Computed values

We ran DFT (PBEsol) on Ti2PbO5 in Pmmn, No. 59 (at a pressure of 1.5 GPa) and found that its lowest q = 0 optical phonon frequency ν_opt (minus sign if imaginary) is 44.51 1/cm, its orientationally averaged electronic relative permittivity εr,∞ is 5.573 and its orientationally averaged refractive index in the long-wavelength limit is 2.361.